Relaxed structures from a DFT study of a Si vacancy near the interface of Si2N2O on Si(001)

They can include metastable forms and reference structures, such as a clean host or a free molecule. Learned potentials proposed many of the starting structures, and made any amorphous part.

A periodic cell (H8N50O25Si160), relaxed in r2SCAN:
243
Lattice="11.5491 0 0 0 11.5491 0 -0.0578 0.2343 28.0609" pbc="T T T"
O 7.312 7.455 0.092
N 11.325 0.233 0.157
N 3.49 3.342 0.349
Si 6.519 11.488 0.646
Si 9.479 3.906 0.719
Si 5.848 7.642 0.843
Si 1.383 0.341 0.88
Si 5.09 3.705 0.918
Si 1.376 7.781 0.906
Si 9.696 0.1 0.976
Si 10.486 7.799 0.996
Si 2.068 4.03 1.139
Si 1.915 9.819 2.041
Si 5.816 1.812 2.094
Si 9.634 5.861 2.09
Si 5.963 9.649 2.087
Si 5.579 5.716 2.181
Si 9.77 9.675 2.246
Si 9.537 2.059 2.25
Si 1.685 2.087 2.411
Si 1.946 5.987 2.369
Si 3.919 9.759 3.393
Si 3.826 1.915 3.492
Si 7.651 5.81 3.45
Si 7.636 1.98 3.583
Si 11.498 5.77 3.605
Si 7.799 9.617 3.559
Si 0.111 9.751 3.615
Si 11.378 2.038 3.744
Si 3.847 5.918 3.715
Si 3.87 0.048 4.904
Si 3.876 3.864 4.899
Si 7.699 3.92 4.902
Si 7.718 7.706 4.912
Si 0.026 7.766 4.92
Si 3.913 7.892 4.936
Si 7.734 11.578 4.91
Si -0.001 0.075 5.02
Si 11.514 3.938 5.059
Si 1.966 0.068 6.31
Si 5.812 0.062 6.276
Si 1.967 3.876 6.294
Si 5.797 3.901 6.291
Si 9.579 3.923 6.348
Si 1.969 7.782 6.286
Si 5.829 7.8 6.325
Si 9.648 7.751 6.296
Si 9.617 11.592 6.343
Si 2.004 5.817 7.623
Si 1.976 1.98 7.688
Si 5.837 1.975 7.688
Si 9.637 1.982 7.694
Si 5.829 5.822 7.652
Si 9.65 5.84 7.686
Si 1.958 9.696 7.673
Si 5.84 9.735 7.689
Si 9.638 9.673 7.695
Si 0.035 1.976 9.037
Si 0.07 5.79 8.985
Si 3.914 5.802 9.002
Si 0.042 9.684 9.038
Si 3.902 9.723 9.029
Si 3.896 1.984 9.051
Si 7.761 1.975 9.107
Si 7.748 5.819 9.062
Si 7.743 9.729 9.091
Si 0.076 7.709 10.326
Si 3.936 7.747 10.297
Si 0.077 3.893 10.412
Si 3.934 3.905 10.419
Si 7.719 7.765 10.377
Si 0.051 11.615 10.419
Si 7.818 3.901 10.483
Si 3.88 11.633 10.453
Si 7.809 11.627 10.529
Si 2.038 7.745 11.63
Si 9.685 7.712 11.649
Si 5.794 7.739 11.725
Si 5.819 0.119 11.806
Si 1.999 3.908 11.78
Si 5.863 3.902 11.797
Si 1.933 11.642 11.837
Si 9.78 3.847 11.89
Si 9.789 11.576 11.919
Si 1.872 9.599 13.039
Si 5.753 9.679 13.031
Si 5.842 5.834 13.132
Si 2.012 5.891 13.063
Si 9.696 5.883 13.104
Si 9.766 9.514 13.132
Si 2.047 2.047 13.235
Si 5.93 2.03 13.239
Si 9.924 1.926 13.373
Si 0.1 6.385 14.348
Si 7.722 9.5 14.256
Si 3.784 9.753 14.34
Si 3.91 5.822 14.492
Si 7.765 5.794 14.494
Si 0.109 8.947 14.543
Si 7.907 1.905 14.586
Si 3.986 2.064 14.603
Si 0.345 2.193 14.882
Si 7.829 11.322 15.647
Si 3.787 7.843 15.683
Si 0.073 4.465 15.772
Si 7.649 7.74 15.799
Si 3.828 11.587 15.82
Si 7.878 3.89 15.904
Si 3.856 4.023 16.062
Si 1.547 0.457 16.696
Si 0.115 10.076 16.678
Si 9.606 8.373 16.947
Si 5.882 10.724 16.859
Si 1.948 7.755 17.142
Si 5.648 8.187 17.075
Si 5.925 3.691 17.208
Si 9.791 4.478 17.263
Si 1.816 4.657 17.29
Si 9.465 10.969 17.351
N 1.287 9.176 17.856
O 9.353 0.95 18.034
N 1.669 6.299 18.019
N 6.066 2.201 18.231
H 10.178 3.389 18.193
N 8.909 9.544 18.215
N 1.782 0.856 18.407
Si 9.739 6.617 18.408
O 5.271 7.27 18.427
O 1.413 3.618 18.492
N 6.292 4.7 18.628
Si 6.108 0.504 18.704
N 8.204 7.068 19.089
Si 1.628 2.301 19.392
Si 5.478 5.983 19.421
Si 3.183 0.376 19.515
Si 8.826 1.437 19.482
Si 6.611 3.256 19.488
Si 8.162 8.748 19.547
N 4.749 11.238 19.546
Si 1.399 9.457 19.59
Si 1.042 6.577 19.686
N 10.945 7.023 19.652
N 7.45 0.472 19.855
N 3.277 2.067 19.898
N 8.214 3.004 19.947
H 7.964 6.512 19.904
N 4.07 5.138 19.971
O 6.695 9.352 19.95
O 11.417 9.666 20.085
N 2.011 7.966 20.269
N 2.309 10.697 20.403
O 10.07 1.162 20.485
Si 4.058 3.397 20.622
Si 5.403 10.034 20.713
O 5.648 3.091 20.804
N 1.302 5.344 20.779
O 6.203 6.508 20.838
Si 10.707 8.351 20.752
N 0.729 2.541 20.923
N 9.079 8.653 21.024
Si 2.969 5.474 21.223
N 4.627 8.615 21.409
Si 7.442 0.319 21.571
Si 10.786 2.09 21.607
Si 8.37 3.254 21.67
Si 2.98 8.149 21.748
O 9.973 3.511 21.808
Si 1.286 3.932 21.783
N 3.007 3.877 21.845
N 5.957 11.146 21.941
H 7.598 4.416 22.092
Si 5.818 7.483 22.108
Si 2.305 10.82 22.114
O 11.456 8.164 22.182
N 8.655 10.956 22.333
N 7.978 1.756 22.474
N 3 6.607 22.482
Si 8.581 9.274 22.529
O 3.54 11.735 22.529
N 7.04 8.517 22.801
O 1.003 11.483 22.756
N 2.461 9.312 22.87
Si 5.025 0.34 23.139
N 10.691 1.438 23.228
N 5.092 2.047 23.326
Si 9.079 0.707 23.4
H 5.989 2.515 23.351
N 0.761 4.277 23.439
N 5.317 6.391 23.453
H 6.604 8.917 23.632
Si 11.039 8.073 23.746
O 7.897 6.064 23.841
Si 0.765 1.091 23.87
N 2.161 2.124 23.946
N 10.481 6.498 23.945
N 9.669 9.114 23.933
Si 3.715 5.99 23.971
Si 3.835 2.626 24.28
N 3.444 4.327 24.412
Si 11.275 5.113 24.439
Si 6.476 5.98 24.592
Si 2.142 9.389 24.552
Si 1.849 3.676 24.656
N 5.284 11.38 24.748
Si 9.152 5.934 24.812
N 0.848 8.232 24.808
H 1.749 10.727 24.873
N 8.472 11.561 24.904
N 9.831 4.351 25.017
H 5.109 10.432 25.057
O 6.516 4.482 25.22
Si 9.162 10.035 25.296
O 0.538 0.708 25.434
N 3.162 6.788 25.397
O 3.422 9.299 25.63
O 6.385 7.13 25.752
N 4.107 2.104 25.949
N 0.62 5.565 25.889
Si 1.472 7.012 25.867
Si 5.382 0.979 26.027
N 6.834 1.957 26.114
O 8.04 9.199 26.138
O 8.858 6.676 26.23
N 9.77 1.735 26.314
N 1.606 3.262 26.329
O 10.382 10.494 26.28
Si 8.229 0.986 26.362
Si 9.734 3.429 26.444
Si 10.956 0.479 26.535
Si 6.848 3.625 26.585
Si 7.651 7.704 26.595
Si 3.521 7.981 26.604
Si 2.925 2.454 27.131
Si 0.77 4.438 27.259
N 8.342 3.869 27.367
N 1.965 7.725 27.368
O 5.444 11.646 27.41
O 5.762 4.242 27.571
H 10.022 8.153 27.642
N 10.765 3.977 27.691
O 4.683 8.075 27.695
O 2.397 1.027 27.767
N 8.126 0.297 27.999

A periodic cell (H8N50O25Si160, charge +2), relaxed in r2SCAN:
243
Lattice="11.5491 0 0 0 11.5491 0 -0.0578 0.2343 28.0609" pbc="T T T"
O 7.35 7.425 0.09
N 11.323 0.236 0.17
N 3.491 3.361 0.349
Si 6.519 11.468 0.647
Si 9.484 3.889 0.695
Si 5.883 7.617 0.845
Si 1.388 0.346 0.891
Si 5.101 3.703 0.912
Si 1.391 7.781 0.883
Si 9.698 0.09 0.995
Si 10.495 7.792 0.988
Si 2.062 4.037 1.138
Si 1.914 9.815 2.039
Si 5.806 1.801 2.088
Si 9.637 5.849 2.077
Si 5.97 9.631 2.087
Si 9.53 2.056 2.25
Si 5.592 5.703 2.186
Si 9.773 9.66 2.253
Si 1.676 2.095 2.416
Si 1.941 5.993 2.364
Si 3.917 9.749 3.389
Si 3.816 1.913 3.491
Si 7.658 5.799 3.454
Si 7.626 1.974 3.581
Si 11.491 5.77 3.606
Si 7.799 9.607 3.566
Si 0.109 9.747 3.623
Si 3.845 5.913 3.707
Si 11.366 2.041 3.75
Si 3.855 0.042 4.898
Si 3.862 3.863 4.899
Si 7.689 3.91 4.908
Si 7.707 7.696 4.919
Si 0.009 7.763 4.929
Si 3.9 7.884 4.935
Si 7.724 11.574 4.914
Si 11.534 0.076 5.028
Si 11.497 3.94 5.07
Si 1.954 0.069 6.314
Si 5.793 0.058 6.271
Si 1.953 3.878 6.299
Si 5.78 3.894 6.291
Si 9.628 7.746 6.312
Si 1.954 7.778 6.289
Si 5.81 7.791 6.328
Si 9.558 3.917 6.366
Si 9.6 11.593 6.357
Si 1.977 5.817 7.632
Si 1.961 1.983 7.696
Si 5.81 1.967 7.687
Si 9.609 1.98 7.722
Si 5.801 5.812 7.653
Si 9.615 5.836 7.709
Si 1.938 9.695 7.675
Si 5.812 9.732 7.685
Si 9.611 9.671 7.71
Si 0.021 1.98 9.049
Si 0.041 5.79 8.998
Si 3.888 5.794 9.008
Si 0.021 9.682 9.044
Si 3.879 9.723 9.034
Si 3.88 1.984 9.066
Si 7.711 1.971 9.127
Si 7.7 5.818 9.083
Si 7.702 9.728 9.097
Si 0.05 7.712 10.339
Si 3.921 7.743 10.294
Si 0.05 3.896 10.43
Si 3.901 3.906 10.439
Si 7.66 7.774 10.394
Si 0.033 11.614 10.423
Si 7.741 3.898 10.507
Si 3.85 11.63 10.467
Si 7.749 11.616 10.551
Si 2.032 7.704 11.624
Si 9.636 7.716 11.637
Si 1.974 3.891 11.807
Si 5.741 7.76 11.77
Si 5.761 0.121 11.857
Si 9.718 3.843 11.868
Si 5.794 3.952 11.864
Si 1.905 11.622 11.859
Si 9.753 11.577 11.897
Si 1.913 9.554 13.032
Si 2.033 5.87 13.087
Si 9.648 5.871 13.066
Si 9.748 9.532 13.111
Si 5.653 9.685 13.111
Si 5.775 5.9 13.233
Si 9.829 1.923 13.348
Si 1.984 2.024 13.268
Si 5.818 2.056 13.275
Si 7.696 9.577 14.23
Si 0.063 6.291 14.27
Si 0.132 8.791 14.385
Si 7.766 5.883 14.52
Si 3.695 9.712 14.515
Si 7.827 2.026 14.575
Si 3.851 5.9 14.648
Si 3.885 2.078 14.68
Si 0.215 2.199 14.857
Si 7.528 11.444 15.563
Si 0.083 4.46 15.788
Si 7.753 7.873 15.806
Si 7.868 3.989 15.938
Si 3.573 11.627 15.914
Si 3.743 7.871 16.011
Si 3.824 4.032 16.128
Si 0.264 9.782 16.527
Si 1.103 0.514 16.64
Si 5.698 10.751 16.931
Si 9.691 8.664 16.995
Si 5.749 8.222 17.1
Si 5.925 3.687 17.225
Si 9.818 4.596 17.26
Si 1.79 4.64 17.354
Si 8.961 11.129 17.372
N 1.352 9.37 17.914
O 9.278 1.044 18.029
N 1.601 6.241 18.093
Si 2.323 7.877 18.102
N 6.11 2.189 18.253
H 10.131 3.618 18.335
N 8.885 9.703 18.274
Si 9.9 6.778 18.362
N 0.99 0.663 18.462
O 1.407 3.445 18.453
O 5.399 7.288 18.462
N 6.32 4.695 18.645
Si 6.124 0.507 18.773
N 8.321 7.183 18.955
Si 1.067 10.574 19.185
Si 1.483 2.114 19.382
Si 5.487 5.965 19.422
Si 8.822 1.494 19.537
Si 6.609 3.257 19.516
H 7.959 6.492 19.604
N 11.034 7.2 19.645
Si 8.247 8.778 19.596
Si 1.023 6.501 19.724
N 4.901 11.208 19.749
N 3.21 1.992 19.776
N 7.488 0.48 19.901
N 4.038 5.127 19.889
N 8.199 3.033 20.023
N 2.333 7.716 20.022
O 6.795 9.339 19.992
O 11.391 9.95 20.055
Si 3.557 0.431 20.325
N 2.246 10.879 20.396
O 10.078 1.182 20.495
Si 3.991 3.414 20.486
Si 10.843 8.549 20.709
O 5.557 3.028 20.753
N 1.215 5.296 20.835
O 6.263 6.437 20.826
Si 5.566 9.971 20.831
N 0.736 2.459 20.963
N 9.194 8.697 21.019
Si 2.924 5.486 21.153
N 4.745 8.567 21.409
Si 7.515 0.312 21.625
Si 3.092 8.107 21.611
Si 10.784 2.076 21.66
Si 8.38 3.26 21.746
Si 1.298 3.87 21.792
N 3.006 3.857 21.76
O 9.987 3.504 21.851
O 3.603 0.242 22.137
Si 5.904 7.412 22.113
O 0.045 8.312 22.132
Si 2.23 10.761 22.09
N 6.062 11.098 22.065
H 7.573 4.391 22.18
N 8.742 10.952 22.346
N 3.041 6.597 22.428
N 8.015 1.744 22.527
Si 8.664 9.266 22.537
N 7.127 8.478 22.769
N 2.589 9.293 22.781
O 1.034 11.429 22.855
Si 5.057 0.351 23.136
N 10.725 1.414 23.267
N 5.099 2.038 23.31
H 5.988 2.521 23.279
N 0.783 4.218 23.437
N 5.36 6.363 23.445
Si 9.117 0.686 23.457
H 6.715 8.817 23.64
Si 11.121 8.079 23.694
O 7.923 6.045 23.83
Si 0.793 1.079 23.931
N 2.208 2.081 23.943
Si 3.743 5.974 23.933
N 10.54 6.499 23.861
N 9.737 9.098 23.933
Si 3.872 2.627 24.303
N 3.463 4.309 24.355
Si 11.312 5.107 24.41
Si 2.256 9.338 24.498
Si 1.877 3.65 24.648
Si 6.508 5.933 24.596
N 0.939 8.219 24.741
N 5.095 11.384 24.737
Si 9.205 5.951 24.768
H 1.93 10.7 24.815
N 8.467 11.515 24.916
N 9.863 4.36 24.981
H 4.942 10.428 25.041
O 6.523 4.425 25.186
Si 9.193 10.001 25.307
N 3.197 6.741 25.379
O 0.587 0.658 25.476
O 3.53 9.221 25.569
Si 1.512 7 25.845
O 6.424 7.07 25.761
N 0.632 5.572 25.864
Si 5.361 0.964 26.042
N 4.128 2.131 25.968
N 6.832 1.913 26.096
O 8.052 9.162 26.111
O 8.922 6.682 26.192
N 9.78 1.717 26.272
N 1.622 3.265 26.313
O 10.4 10.478 26.288
Si 8.237 0.96 26.372
Si 9.746 3.421 26.408
Si 10.968 0.464 26.555
Si 6.851 3.587 26.57
Si 7.689 7.667 26.595
Si 3.574 7.928 26.591
Si 2.931 2.469 27.146
Si 0.774 4.442 27.244
N 8.351 3.846 27.329
N 2.002 7.725 27.339
O 5.453 11.601 27.393
O 5.772 4.214 27.556
H 10.02 8.161 27.639
N 10.771 3.966 27.659
O 4.726 8.033 27.685
O 2.403 1.04 27.774
N 8.133 0.288 28.004

A periodic cell (H8N50O25Si160, charge +2), relaxed in r2SCAN:
243
Lattice="11.5491 0 0 0 11.5491 0 -0.0578 0.2343 28.0609" pbc="T T T"
O 7.322 7.442 0.097
N 11.327 0.229 0.163
N 3.493 3.331 0.358
Si 9.48 3.9 0.72
Si 6.525 11.476 0.652
Si 1.386 0.329 0.886
Si 5.096 3.697 0.915
Si 5.861 7.631 0.854
Si 1.378 7.771 0.915
Si 9.699 0.091 0.981
Si 10.49 7.789 0.997
Si 2.073 4.021 1.149
Si 1.918 9.807 2.045
Si 5.821 1.803 2.09
Si 9.637 5.852 2.091
Si 5.971 9.639 2.093
Si 9.54 2.051 2.249
Si 5.587 5.703 2.183
Si 9.774 9.664 2.247
Si 1.688 2.076 2.415
Si 1.95 5.978 2.375
Si 3.924 9.747 3.39
Si 3.831 1.903 3.487
Si 7.655 5.797 3.451
Si 7.639 1.969 3.579
Si 11.5 5.759 3.605
Si 7.805 9.604 3.56
Si 0.114 9.739 3.616
Si 11.378 2.027 3.743
Si 3.854 5.906 3.715
Si 3.881 3.851 4.894
Si 7.704 3.906 4.898
Si 7.72 7.692 4.91
Si 0.026 7.754 4.918
Si 3.916 7.881 4.933
Si 3.874 11.586 4.896
Si 7.739 11.567 4.904
Si 0.003 0.064 5.017
Si 11.517 3.926 5.057
Si 1.972 0.06 6.302
Si 1.972 3.865 6.286
Si 5.802 3.884 6.283
Si 9.58 3.907 6.343
Si 9.648 7.736 6.294
Si 1.97 7.771 6.278
Si 5.831 7.785 6.321
Si 5.816 11.597 6.263
Si 9.62 11.579 6.336
Si 2.002 5.806 7.613
Si 5.832 5.803 7.643
Si 1.985 1.971 7.68
Si 5.842 1.956 7.676
Si 9.642 1.967 7.685
Si 9.647 5.822 7.68
Si 1.96 9.687 7.661
Si 5.842 9.724 7.676
Si 9.639 9.661 7.687
Si 0.041 1.965 9.022
Si 3.906 1.97 9.043
Si 0.067 5.775 8.974
Si 3.914 5.784 8.984
Si 0.044 9.674 9.025
Si 3.905 9.714 9.014
Si 7.764 1.955 9.093
Si 7.747 5.8 9.058
Si 7.743 9.716 9.078
Si 0.076 7.697 10.307
Si 3.949 7.734 10.266
Si 0.076 3.877 10.399
Si 3.939 3.893 10.407
Si 7.719 7.755 10.363
Si 0.057 11.605 10.402
Si 3.881 11.618 10.444
Si 7.811 3.873 10.473
Si 7.81 11.61 10.519
Si 2.052 7.7 11.588
Si 9.686 7.705 11.632
Si 5.794 7.728 11.707
Si 5.82 0.119 11.796
Si 2.002 3.867 11.757
Si 5.862 3.911 11.795
Si 1.93 11.618 11.829
Si 9.773 3.826 11.871
Si 9.798 11.569 11.9
Si 2.051 5.846 13.018
Si 1.918 9.55 12.996
Si 5.757 9.67 13.006
Si 5.872 5.848 13.14
Si 9.701 5.864 13.066
Si 9.81 9.514 13.113
Si 2.025 2.018 13.235
Si 5.883 2.036 13.228
Si 9.899 1.909 13.365
Si 7.748 9.545 14.206
Si 0.126 6.301 14.267
Si 3.797 9.719 14.333
Si 3.93 5.779 14.474
Si 7.809 5.868 14.507
Si 0.189 8.817 14.452
Si 3.944 2.049 14.618
Si 7.87 2.012 14.555
Si 0.313 2.172 14.881
Si 7.562 11.42 15.517
Si 3.874 7.795 15.656
Si 0.103 4.457 15.77
Si 7.763 7.859 15.804
Si 3.684 11.561 15.805
Si 7.872 3.971 15.919
Si 3.86 4.005 16.071
Si 0.287 9.824 16.641
Si 1.398 0.481 16.719
Si 5.737 10.748 16.893
Si 5.709 8.208 17.08
Si 9.697 8.672 17.055
Si 5.926 3.719 17.222
Si 9.811 4.577 17.227
Si 1.835 4.629 17.303
Si 2.167 7.694 17.254
Si 8.871 11.132 17.405
N 1.469 9.129 17.872
O 9.246 1.049 18.008
N 1.728 6.261 18.057
N 6.069 2.232 18.243
H 10.143 3.599 18.293
N 8.827 9.7 18.291
N 1.728 0.842 18.411
Si 9.832 6.729 18.366
O 5.292 7.285 18.417
O 1.377 3.599 18.488
N 6.293 4.734 18.639
Si 6.069 0.547 18.742
N 8.255 7.181 18.942
Si 1.594 2.295 19.407
Si 5.457 5.998 19.44
Si 3.156 0.369 19.529
Si 8.792 1.506 19.523
Si 6.599 3.292 19.511
H 7.899 6.495 19.601
Si 8.14 8.779 19.607
Si 1.437 9.431 19.615
N 4.732 11.245 19.566
Si 1.067 6.554 19.723
N 10.973 7.014 19.66
N 7.439 0.497 19.86
N 3.255 2.065 19.872
N 8.195 3.055 19.985
N 4.063 5.148 19.991
O 6.677 9.372 19.961
O 11.421 9.626 20.007
N 2.03 7.945 20.299
O 10.075 1.194 20.447
N 2.303 10.687 20.421
Si 4.04 3.384 20.626
O 5.629 3.087 20.806
N 1.303 5.325 20.81
O 6.245 6.537 20.812
Si 10.723 8.348 20.764
Si 5.386 10.038 20.75
N 0.723 2.533 20.936
N 9.087 8.636 21.032
Si 2.971 5.462 21.261
N 4.633 8.6 21.421
Si 7.443 0.315 21.59
Si 10.776 2.091 21.619
Si 8.36 3.269 21.722
O 9.967 3.514 21.822
Si 1.289 3.91 21.815
Si 2.994 8.136 21.79
N 3.009 3.857 21.857
N 5.958 11.149 21.954
Si 5.837 7.472 22.121
Si 2.312 10.816 22.14
H 7.578 4.416 22.16
O 11.47 8.193 22.187
N 8.669 10.949 22.321
O 3.548 0.196 22.509
N 7.986 1.746 22.479
N 3 6.594 22.513
Si 8.594 9.27 22.553
N 7.049 8.52 22.802
O 1.005 11.475 22.766
N 2.481 9.312 22.894
Si 5.023 0.347 23.157
N 10.691 1.426 23.224
N 5.093 2.052 23.331
Si 9.088 0.694 23.413
H 5.993 2.506 23.419
N 5.331 6.373 23.446
N 0.762 4.26 23.45
H 6.619 8.905 23.644
O 7.909 6.07 23.837
Si 11.054 8.073 23.762
Si 0.77 1.088 23.881
N 10.496 6.497 23.939
N 9.68 9.112 23.942
N 2.162 2.121 23.95
Si 3.73 5.979 23.998
Si 3.836 2.619 24.3
N 3.446 4.32 24.423
Si 11.282 5.11 24.447
Si 6.49 5.969 24.595
Si 2.153 9.39 24.582
Si 1.849 3.672 24.68
Si 9.163 5.935 24.811
N 0.861 8.228 24.819
N 5.278 11.374 24.754
H 1.762 10.732 24.886
N 8.472 11.55 24.904
N 9.836 4.351 25.015
H 5.107 10.424 25.062
O 6.531 4.468 25.21
Si 9.165 10.029 25.311
O 0.536 0.701 25.436
N 3.18 6.789 25.41
O 3.431 9.298 25.654
O 6.391 7.118 25.751
N 0.643 5.549 25.884
Si 1.487 7.002 25.878
Si 5.382 0.968 26.042
N 4.108 2.093 25.959
N 6.834 1.947 26.114
O 8.036 9.19 26.135
O 8.868 6.676 26.226
N 9.771 1.731 26.307
N 1.607 3.244 26.343
O 10.384 10.49 26.288
Si 8.231 0.981 26.368
Si 9.735 3.426 26.444
Si 10.958 0.477 26.544
Si 6.85 3.616 26.586
Si 7.654 7.694 26.6
Si 3.531 7.976 26.625
Si 2.927 2.439 27.146
Si 0.774 4.426 27.27
N 8.343 3.863 27.367
N 1.974 7.714 27.378
O 5.448 11.63 27.417
O 5.756 4.236 27.561
H 10.029 8.143 27.642
N 10.765 3.976 27.689
O 4.697 8.069 27.708
O 2.403 1.01 27.774
N 8.131 0.288 28

A periodic cell (H8N50O25Si160, charge +1, net moment 1 μB), relaxed in r2SCAN:
243
Lattice="11.5491 0 0 0 11.5491 0 -0.0578 0.2343 28.0609" pbc="T T T"
O 7.316 7.448 0.093
N 11.325 0.231 0.161
N 3.491 3.337 0.353
Si 6.522 11.482 0.648
Si 9.479 3.904 0.719
Si 5.854 7.637 0.847
Si 1.384 0.337 0.884
Si 5.093 3.702 0.917
Si 1.377 7.777 0.909
Si 9.697 0.096 0.98
Si 10.487 7.795 0.996
Si 2.071 4.026 1.144
Si 1.916 9.814 2.044
Si 5.817 1.808 2.092
Si 9.634 5.858 2.091
Si 5.966 9.644 2.089
Si 5.581 5.711 2.182
Si 9.771 9.671 2.247
Si 9.537 2.056 2.251
Si 1.686 2.083 2.413
Si 1.947 5.983 2.371
Si 3.921 9.753 3.392
Si 3.827 1.909 3.49
Si 7.651 5.805 3.451
Si 7.636 1.976 3.583
Si 11.498 5.766 3.605
Si 7.8 9.611 3.56
Si 0.111 9.745 3.617
Si 11.377 2.034 3.745
Si 3.849 5.913 3.715
Si 3.87 0.043 4.901
Si 3.876 3.859 4.896
Si 7.698 3.915 4.902
Si 7.717 7.7 4.912
Si 0.025 7.76 4.92
Si 3.913 7.887 4.935
Si 7.733 11.574 4.909
Si -0.001 0.07 5.02
Si 11.514 3.933 5.059
Si 1.967 0.064 6.306
Si 5.81 0.057 6.272
Si 1.968 3.872 6.291
Si 5.795 3.895 6.289
Si 9.577 3.916 6.346
Si 9.646 7.745 6.296
Si 1.968 7.776 6.284
Si 5.827 7.794 6.325
Si 9.616 11.587 6.34
Si 2.002 5.812 7.62
Si 1.977 1.976 7.684
Si 5.835 1.968 7.685
Si 9.636 1.976 7.69
Si 5.825 5.815 7.65
Si 9.645 5.832 7.685
Si 1.957 9.692 7.668
Si 5.837 9.73 7.685
Si 9.636 9.668 7.692
Si 0.035 1.971 9.03
Si 3.895 1.978 9.05
Si 0.067 5.783 8.98
Si 3.91 5.798 9.001
Si 0.04 9.68 9.032
Si 3.9 9.719 9.025
Si 7.758 1.967 9.102
Si 7.743 5.808 9.061
Si 7.74 9.723 9.086
Si 0.071 7.703 10.316
Si 3.935 7.746 10.294
Si 0.074 3.886 10.407
Si 3.934 3.9 10.416
Si 7.711 7.759 10.369
Si 0.05 11.611 10.41
Si 7.812 3.888 10.483
Si 3.878 11.627 10.451
Si 7.805 11.62 10.525
Si 2.032 7.732 11.622
Si 9.678 7.702 11.633
Si 5.791 7.735 11.723
Si 5.817 0.119 11.804
Si 1.997 3.897 11.772
Si 5.858 3.899 11.801
Si 1.926 11.638 11.834
Si 9.778 3.835 11.883
Si 9.79 11.574 11.908
Si 1.882 9.589 13.031
Si 5.752 9.677 13.025
Si 5.844 5.834 13.135
Si 2.019 5.876 13.05
Si 9.691 5.873 13.085
Si 9.769 9.51 13.107
Si 2.042 2.04 13.235
Si 5.916 2.026 13.242
Si 9.915 1.916 13.373
Si 7.732 9.529 14.239
Si 0.099 6.354 14.319
Si 3.785 9.743 14.338
Si 3.91 5.807 14.491
Si 7.775 5.807 14.492
Si 0.116 8.912 14.503
Si 7.898 1.931 14.584
Si 3.97 2.059 14.612
Si 0.339 2.193 14.88
Si 7.778 11.352 15.634
Si 3.807 7.83 15.675
Si 0.085 4.468 15.778
Si 7.666 7.771 15.777
Si 3.785 11.575 15.816
Si 7.877 3.912 15.91
Si 3.859 4.017 16.071
Si 1.499 0.492 16.698
Si 0.121 10.004 16.674
Si 5.846 10.73 16.874
Si 9.594 8.422 16.997
Si 5.665 8.199 17.077
Si 5.929 3.696 17.215
Si 2.022 7.749 17.2
Si 9.799 4.494 17.257
Si 1.827 4.653 17.299
Si 9.397 10.998 17.355
N 1.317 9.17 17.86
O 9.373 0.962 18.041
N 1.69 6.294 18.036
N 6.074 2.206 18.232
H 10.175 3.432 18.221
N 8.888 9.582 18.231
N 1.763 0.859 18.401
Si 9.783 6.623 18.421
O 5.283 7.268 18.417
O 1.4 3.618 18.494
N 6.3 4.706 18.633
Si 6.104 0.512 18.717
N 8.228 7.105 19.033
Si 1.617 2.304 19.4
Si 5.472 5.982 19.426
Si 3.178 0.375 19.519
Si 8.831 1.444 19.496
Si 6.617 3.26 19.494
Si 8.156 8.761 19.566
Si 1.402 9.456 19.602
N 4.745 11.241 19.553
Si 1.056 6.572 19.709
N 10.959 7.019 19.667
H 7.912 6.498 19.783
N 7.457 0.472 19.853
N 3.272 2.068 19.882
O 6.689 9.354 19.949
N 8.219 3.009 19.953
N 4.071 5.138 19.975
O 11.409 9.657 20.065
N 2.018 7.968 20.277
N 2.301 10.702 20.406
O 10.079 1.164 20.487
Si 4.058 3.39 20.623
Si 5.401 10.035 20.726
O 5.647 3.084 20.801
N 1.309 5.337 20.792
O 6.222 6.518 20.824
Si 10.709 8.352 20.765
N 0.731 2.539 20.929
N 9.078 8.647 21.027
Si 2.977 5.467 21.238
N 4.632 8.609 21.41
Si 7.448 0.317 21.576
Si 10.788 2.089 21.619
Si 8.373 3.256 21.683
O 9.976 3.511 21.812
Si 1.293 3.924 21.798
N 3.014 3.868 21.849
Si 2.989 8.147 21.762
N 5.962 11.148 21.943
H 7.596 4.416 22.098
Si 5.827 7.478 22.111
Si 2.309 10.822 22.122
O 11.462 8.177 22.187
N 8.663 10.954 22.331
O 3.547 0.192 22.514
N 7.984 1.752 22.475
N 3.004 6.604 22.49
Si 8.585 9.273 22.541
N 7.043 8.517 22.801
O 1.006 11.483 22.761
N 2.47 9.315 22.876
Si 5.027 0.344 23.143
N 10.694 1.436 23.234
N 5.095 2.05 23.326
Si 9.084 0.703 23.408
H 5.994 2.512 23.379
N 0.766 4.272 23.443
N 5.325 6.382 23.447
H 6.61 8.904 23.64
O 7.904 6.062 23.837
Si 11.045 8.073 23.756
Si 0.77 1.09 23.88
N 2.163 2.124 23.949
N 10.488 6.498 23.943
N 9.672 9.112 23.938
Si 3.723 5.987 23.981
Si 3.838 2.624 24.289
N 3.447 4.326 24.416
Si 11.28 5.112 24.443
Si 6.483 5.974 24.592
Si 2.148 9.391 24.562
Si 1.852 3.676 24.667
N 5.281 11.379 24.747
Si 9.158 5.933 24.811
N 0.855 8.232 24.812
H 1.759 10.731 24.875
N 8.472 11.557 24.906
N 9.836 4.35 25.016
H 5.108 10.43 25.055
O 6.522 4.475 25.215
Si 9.163 10.033 25.304
O 0.542 0.703 25.439
N 3.171 6.79 25.4
O 3.427 9.3 25.638
O 6.388 7.125 25.749
N 0.632 5.559 25.887
Si 1.479 7.009 25.871
Si 5.383 0.974 26.032
N 4.109 2.1 25.953
N 6.835 1.953 26.115
O 8.038 9.195 26.138
O 8.862 6.675 26.227
N 9.772 1.733 26.313
N 1.608 3.255 26.335
O 10.383 10.492 26.284
Si 8.231 0.984 26.366
Si 9.736 3.427 26.444
Si 10.958 0.477 26.541
Si 6.85 3.621 26.586
Si 7.652 7.699 26.596
Si 3.526 7.98 26.611
Si 2.927 2.448 27.138
Si 0.773 4.434 27.264
N 8.343 3.867 27.366
N 1.971 7.721 27.372
O 5.447 11.638 27.411
O 5.761 4.24 27.568
H 10.024 8.149 27.642
N 10.766 3.977 27.691
O 4.69 8.074 27.699
O 2.4 1.02 27.772
N 8.128 0.293 28.001
